First-principles data

## amorphous HfO2 on monolayer WSe2, Se atom (bonded to 3 W at 2.50 to 2.55 Å; 3.1 Å from the defect's centre; 1.7 Å into the monolayer WSe2 from the interface) at a Se vacancy (charge -1; spin moment 1 μB; 1.6 Å into the monolayer WSe2 from the interface) in a stack
PBEsol ΔSCF on HSE06+D3(BJ) geometries results
remark: atoms' shifts narrowly missed their lab check; one small model of the interface
initial-state part of the Se 3d shift (relative to the mean line inside the monolayer WSe2 without the defect): -0.31 eV
final-state (screening) part of the Se 3d shift (relative to the mean line inside the monolayer WSe2 without the defect): -0.01 eV

## Si, substitutional Se neighboring H in an interstitial position, charge +1, atom: Se with 4 Si at 2.44 to 3.15 Å, part of the defect
r2SCAN ΔSCF results
remark: such values missed their lab check, which had only other elements; one k-point can split like atoms by about 0.3 eV
initial-state component of the Se 3d XPS chemical shift, referenced to selenium substituting for silicon in the 0 charge state: 0.29 eV